First-principles data

Compound	Symmetry	Functional	Result
ZrSeS	F-43m	r²SCAN+rVV10	K0 44 GPa
SrBe2As2	Pnma	DFT-r2SCAN	formation energy from the elements -0.7 eV/atom